Calculated properties

formula  space group  case  functional  remark  ΔP_min, lowest principal value of the transition-state elastic dipole tensor less the orientational average of the ground-state one (P > 0 for expansion) [eV]  middle eigenvalue of ΔP = P_saddle − ⟨P_ground state⟩, with ⟨ ⟩ the average over orientations (positive for lattice expansion) [eV]  maximum eigenvalue of the elastic dipole difference P_saddle − ⟨Pgs⟩, with ⟨ ⟩ the average over orientations (positive = expansive) [eV]
Al  -  B(i) diffusion, path: the lowest for long-range travel  RPBE  the same calculation in PBEsol missed its lab check  -3.0  0.1  9.7
θ-Al2O3  C2/m  vacancy-assisted diffusion of substitutional silicon on aluminum sites, path: the lowest for long-range travel along one line, charge -2  r2SCAN  a rival form or path lies close; not checked against measurements  -7.8  -3.0  17.1